DFT results

At the GGA-PBEsol level, spinel silicon nitride (remark: doubtful: it includes the strain energy of another functional's geometry) shows a relative total energy (P63/m phase taken as zero) of 82.64 meV/atom.